Crystal & Symmetry & Theory & Result \\
\hline
Ca2 O6 V1 W1 & No. 12 & r2SCAN+U & modulus of the vanadium nuclear quadrupole coupling e²Qq/h 0.854 MHz; highest nuclear quadrupole resonance frequency of vanadium 0.179 MHz; tungsten electric field gradient (V$_{zz}$) -2.43 ×10²¹ V/m²; asymmetry parameter of the electric field gradient at W 0.62 \\
Au2 Ca1 Ga1 Sn1 & No. 129 & DFT (r2SCAN) & modulus of the gallium nuclear quadrupole coupling e²Qq/h 10.4 MHz; highest nuclear quadrupole resonance frequency of gallium 5.20 MHz; tin electric field gradient (V$_{zz}$) -10.5 ×10²¹ V/m²; asymmetry parameter of the electric field gradient at Sn 0.00 \\
Au4 Mg1 Sr1 Zn2 & No. 166 & DFT (r2SCAN) & modulus of the magnesium nuclear quadrupole coupling e²Qq/h 1.09 MHz; highest nuclear quadrupole resonance frequency of magnesium 0.326 MHz; zinc electric field gradient (V$_{zz}$) 4.40 ×10²¹ V/m²; asymmetry parameter of the electric field gradient at Zn 0.00; modulus of the zinc nuclear quadrupole coupling e²Qq/h 13.0 MHz; highest nuclear quadrupole resonance frequency of zinc 3.89 MHz \\
Cl6 K2 Rb1 Ti1 & No. 1 & r2SCAN+U+rVV10 & modulus of the titanium nuclear quadrupole coupling e²Qq/h 54.1 MHz; highest nuclear quadrupole resonance frequency of titanium 11.6 MHz \\